First-principles data

Compound  Case  Functional  Remark  EB (bound if positive) relative to 2 separate interstitial H atoms at 5.2 Å in a-Al2O3, for EF = E_VBM(a-InGaZnO4) [eV]
aluminum vacancy with 2 incorporated hydrogen atoms near the interface of amorphous Al2O3 on amorphous InGaZnO4  1.8 Å into the a-Al2O3 from interface 1  r2SCAN meta-GGA  one site in one model; not checked against measurements  1.83